Calculated properties

crystal; case; method; remark; result
amorphous indium-gallium oxide (2:1 In:Ga); "O atom (bonded to 3 In; 2.76 Å from the defect) at an O vacancy holding two H (charge +2; as one H on metal and a hydroxyl; the missing O was bonded to 4 In; nearest metals In at 2.1 Å, In at 2.2 Å, In at 2.5 Å, In at 2.6 Å and Ga at 3.6 Å)"; HSE06 on r2SCAN geometries; "such values missed their lab check; a learned potential made the glass"; ¹⁷O QCC (C_Q) 5.98 MHz
non-crystalline In–Ga–Zn oxide with [In]:[Ga]:[Zn] = 2:1:3; O atom (bonded to 1 In, 1 Ga and 2 Zn at 1.86 to 2.26 Å), no defects, quench #3; LAK on r2SCAN geometries; "such values missed their lab check; a learned potential made the glass"; ¹⁷O QCC (C_Q) -1.90 MHz
amorphous indium-gallium oxide (1:2 In:Ga); "O atom (bonded to 1 In and 2 Ga; to 2 Ga without the defect; 2.63 Å from the defect) at interstitial H (charge -1; as H on metal; nearest metals Ga at 1.5 Å, Ga at 1.9 Å, Ga at 2.8 Å, In at 3.0 Å and Ga at 3.1 Å)"; r²SCAN; "such values missed their lab check; a learned potential made the glass; usually not the lowest form at this charge; the sign means little, as η is near 1"; "¹⁷O QCC (C_Q) 5.34 MHz; ηQ 0.92"
amorphous indium-zinc oxide (1:3 In:Zn); "O atom (bonded to 4 Zn; 2.85 Å from the defect) at an O vacancy holding one H (charge -1; as H on metal; the missing O was bonded to 1 In and 3 Zn; nearest metals Zn at 1.5 Å, Zn at 1.9 Å, In at 2.2 Å, Zn at 2.7 Å and Zn at 2.9 Å)"; LAK on r2SCAN geometries; "such values missed their lab check; a learned potential made the glass; it may ionize in a larger cell; metals trap two of the electrons, and in HSE06 such forms are almost never as stable as charge +1"; ¹⁷O QCC (C_Q) -1.71 MHz